First-principles data

[LC-ωPBE-D3(BJ)/SMD//B3LYP-D4] the aqueous cleavage of the Si-O bond of Si(OH)3-OAl(OH)2(H2O) (a cluster model of a silicate of Al) by acid hydrolysis with H3O⁺, 3 further explicit waters, etchant at 1 mol/L, associative path (remark: this method missed its lab check; includes the metal's uptake of water; the metal may hold too few waters; forms with a further bridge, which can be much lower, were left out): Gibbs free energy of the reactant complex relative to the separated reactants at 25 °C = -12.8 kJ/mol, relative free energy ΔG of the adduct IM1 at 25 °C (separated reactants taken as zero) = 53.4 kJ/mol, G(TS2) − G(separated reactants) for H transfer at 25 °C = 61.5 kJ/mol, Gibbs free energy change from the separated reactants to the second intermediate, an adduct, at 25 °C = 53.1 kJ/mol, free energy at 25 °C of the third activated complex (cleavage of the Si-O bond) with the separated reactants taken as zero = 58.3 kJ/mol, Gibbs energy ΔG of the post-reactive complex relative to the reactants at infinite separation (25 °C) = 9.8 kJ/mol